First-principles data

compound & space group & system & functional & remark & result \\
\hline
ordered W$_{0.5}$Mo$_{0.5}$O$_3$ & - & ultrathin sheet, -1% in-plane biaxial strain & PBE & - & mean distance to the closest neighbouring atom 1.805 Å; thickness t measured between outermost atomic centres 6.579 Å; shortest Mo–X distance (X in the first shell) 1.676 Å; maximum distance from Mo to its first-shell neighbors 1.676 Å \\
SrH4O3 & Pmc21 & +1.6% biaxial strain in the (100) plane, other dimensions held & PBE+D3(BJ) & - & mean distance to the closest neighbouring atom 1.197 Å; shortest H–X distance (X in the first shell) 0.975 Å; maximum distance from H to its first-shell neighbors 1.015 Å \\
Y$_3$InS$_3$Se$_3$ & R3m & lattice fixed to that of Bi$_3$InS$_3$Se$_3$ & PBE+D3(BJ) & - & mean distance to the closest neighbouring atom 2.717 Å; average Y-site bond length (6 nearest neighbors) 2.812 Å \\
trigonal Te & - & (0001) in-plane biaxial strain of +2% & PBE+D3(BJ) & doubtful & mean distance to the closest neighbouring atom 2.926 Å; shortest Te–X distance (X in the first shell) 2.926 Å; maximum distance from Te to its first-shell neighbors 2.926 Å \\
In$_2$Ga$_2$Se$_3$Te & P3m1 & (0001) biaxial strain, ε$_∥$ = -2.4%, ε$_⊥$ = 0 & r2SCAN+D3(BJ) & - & mean distance to the closest neighbouring atom 2.576 Å; shortest Se–X distance (X in the first shell) 2.497 Å; maximum distance from Se to its first-shell neighbors 2.609 Å \\
GeZr$_3$O$_8$ & P$\bar{4}$m2 & lattice fixed to that of HfZr$_3$O$_8$ & PBE & - & mean distance to the closest neighbouring atom 2.041 Å; average Ge-site bond length (4 nearest neighbors) 2.010 Å \\
Co$_5$Cu$_3$ & P$\bar{6}$m2 & lattice fixed to that of Co$_5$Pd$_3$ & PBE & - & mean distance to the closest neighbouring atom 2.560 Å; average Cu-site bond length (12 nearest neighbors) 2.662 Å \\
Mg$_3$HgS$_2$Se$_2$ & Cm & lattice fixed to that of Cd$_3$HgS$_2$Se$_2$ & r2SCAN & - & mean distance to the closest neighbouring atom 2.582 Å; average Mg-site bond length (4 nearest neighbors) 2.585 Å \\